Calculated properties

At the HSE06 ΔSCF on r2SCAN geometries level, the (Pt_Si + Sb_Si) complex in diamond cubic Si (space group Fd-3m, no. 227) (charge -1, atom: Sb with 3 Si at 2.53 to 2.54 Å and 1 Pt at 2.55 Å, part of the defect) (remark: such values missed their lab check, which had only other elements; the ground state's spin is unsure; one k-point can split like atoms by about 0.3 eV) shows a ΔEB(Sb 3d) relative to Sb_Si (q = +1) of -1.28 eV.
According to RPBE ΔSCF on r2SCAN+rVV10 geometries, a surface W atom (bonded to H and 10 W; level with the adsorbate-free surface's top heavy atom; one of 3 alike) beside reacted SiH2(NEt2)2 (split into C8H21N2Si (on W) and H (on W)) on pristine tungsten (110) substrate (coverage 0.67 × 10¹⁴ cm⁻²) (remark: its lab check passed, but had no case like this; other products may be lower) has a W 4f7/2 BE (vs. EF, one-point calibration to experiment) of 31.21 eV and a W 4f7/2 core-level shift with respect to the substrate line of -0.18 eV.
According to DFT (r2SCAN), an O atom (bonded to 2 In and 2 Zn; 3.52 Å from the defect) at an O vacancy holding two H (charge +2; as one H on metal and a hydroxyl; the missing O was bonded to 4 In; nearest metals In at 2.1 Å, In at 2.3 Å, In at 2.3 Å, In at 2.6 Å and Ga at 3.5 Å) in a-In–Ga–Zn–O with cation ratio In:Ga:Zn = 3:1:2 (remark: not checked against measurements; a learned potential made the glass; without the cell's charged background, about 0.2 eV higher per unit of positive charge; with the core hole its sign may differ) has an initial-state O 1s binding energy relative to the average for oxygen in the defect-free film of -0.28 eV and a change in the atom's initial-state O 1s binding energy on introducing the defect of 0.20 eV.
At the rev-vdW-DF2 level, an ordered monolayer of the carboxylic acid C13H23F3O2 (R-COOH → RCOO* + ½ H2, R = 12,12,12-trifluorododecyl) on pristine (111) facet of Al (1-molecule cell, 4.84 molecules/nm²) (remark: not checked against measurements; a thicker slab binds a little more weakly) shows a SAM formation energy per molecule vs the unfunctionalized surface and gas-phase precursor (negative if exothermic) of -2.71 eV and an area-normalized reaction energy with respect to the uncoated substrate and the vapor (negative values favorable) of -13.1 eV/nm².
According to DFT (PBEsol), calcium and hafnium co-doped GaN, hexagonal BN-like polymorph with planarity enforced, 8.33% and 8.33% of cation sites respectively (+2% biaxial strain relative to the wurtzite phase's (0001) plane, one Ga₄₀Ca₄Hf₄N₄₈ SQS cell) (remark: not checked against measurements) has an energy above the wurtzite film of 324.2 meV per formula unit.
According to HISS, the (Hf_Si + V_N) complex in β-Si₃N₄ (on N bonded to 3 Si at 1.73 Å on average, magnetization 1 μB per cell at charge +2 and 0 μB per cell at charge +1) (remark: one charge is never the lowest (negative U); one vibration describes it poorly; such values missed their lab check) has a mean number of phonons emitted (Huang–Rhys factor) on relaxing in charge state +2 from the charge +1 geometry of 52, an effective phonon energy at charge +2, +2/+1 configuration coordinate of 25 meV, a mean number of phonons emitted (Huang–Rhys factor) on relaxing in charge state +1 from the charge +2 geometry of 45, an effective phonon energy at charge +1, +2/+1 configuration coordinate of 35 meV and a 0 K emission peak width (FWHM) for capture of a CBM electron by the +2 charge state of 0.49 eV.
At the DFT (r2SCAN) level, the (Al_Hf + Al_Hf) complex in m-HfO₂ (spin state with total moment 1 μB for defect charge -1 and 0 μB for defect charge -2, metastable form of the defect at charge -2) (remark: one charge is never the lowest (negative U)) shows a configuration coordinate displacement ΔQ for the -1/-2 transition of 3.62 amu^½ Å and a peak atomic displacement for the -1/-2 charge-state pair of 0.47 Å.
According to ωB97M-V/C-PCM//B3LYP-D4, the aqueous reaction H5FO9Si6 (SMILES F[Si]12O[SiH]3O[SiH]4O[SiH](O3)O[SiH](O[SiH](O4)O1)O2) + H3PO4 → H8FO13PSi6 (SMILES O=P(O)(O)O[Si]1(F)O[SiH]2O[SiH]3O[SiH](O)O[SiH](O3)O[SiH](O2)O1) (undissociated molecules at 1 mol/L in pure water, no explicit solvent) (remark: checked against only a few measurements) has a reaction Gibbs energy ΔrG at 25 °C of 28.8 kJ mol⁻¹.
At the LAK on r2SCAN geometries level, an In atom (bonded to 6 O at 2.04 to 2.53 Å) in amorphous In2O3 (defect-free, quenched sample 6) (remark: such values missed their lab check, which had only other elements; a learned potential made the glass; the sign means little, as η is near 1) shows a ¹¹⁵In quadrupole coupling C_Q (eQV_zz/h) of 209 MHz.
According to rev-vdW-DF2, the band of the Mo-O stretch of O bonded to Mo and Ti (one mode per cell) at the reacting site after the step MoO2Cl2 → MoO2Cl* + Cl* on bare TiO₂(101) (anatase) (simulation cell of 1.2 nm²) (remark: such values missed their lab check in r2SCAN+rVV10; the product may have lower forms) has a harmonic vibrational wavenumber ν̃ of 855 cm^-1.
According to PBEsol at r2SCAN's lattice, the (Zr_Y + Oᵢ) complex in cubic Y₂O₃ (C1-symmetric defect with net charge -1) has a length of the defect's O-Zr bond of 2.060 Å.
At the r2SCAN + T-matrix and Boltzmann transport level, interstitial Mn in alpha-Al2O3 (space group R-3c) (charge +3, 2 unpaired electrons, no free-carrier scattering, averaged over directions) (remark: this method missed its lab check on dopants that give free carriers; the defect's scattering is probably a little low; leaves out scattering by the defect's spin or reorientation) shows a kL (300 K, defect conc. 1e17 cm⁻³) of 39.5 W/m·K, a lattice thermal conductivity (LTC) with 1 × 10^18 defects/cm^3 at T = 300 K of 39.3 W/m·K, a phonon thermal conductivity at 300 K and a defect density of 1 × 10¹⁹ cm⁻³ of 37.7 W/m·K, a kph (300 K, defect conc. 1e20 cm⁻³) of 28.5 W/m·K and a κ_lat(300 K) at a defect concentration of 1×10²¹ cm⁻³ of 14.0 W/m·K.